Calculated properties

Within harmonic transition-state theory on rev-vdW-DF2, the reaction Ru(MeCp)* → Ru(cyclo[C(CH2)CHCHCHCH])* + H* on Ru(0001) (remark: this method missed its lab check on barriers) is found to have a log10 k_fwd (s⁻¹) at 200 °C of 5.6, a log10 k_fwd (s⁻¹) at 300 °C of 6.7, a log10 k_fwd (s⁻¹) at 400 °C of 7.6 and a log10 of the reverse rate coefficient in s⁻¹ per surface site at 300 °C, for unit coverages of the reacting species of 6.0.